Calculations on Nb substituting for As (3-fold site) in As2Se3 (space group C2/m) (1 in 12) with PBEsol+SOC (remark: doubtful) yield a M_tot per cell of 0.496 μ_B, a largest local magnetic moment (spin contribution) of 0.368 μ_B and a maximum absolute m_orb over all atomic sites of 0.023 μ_B.